First-principles data

GGA-PBEsol run on KAuGe2 (P4/mmm, no. 123) finished: lowest optical-branch frequency at the BZ center (negative for an imaginary mode) = -70.01 cm-1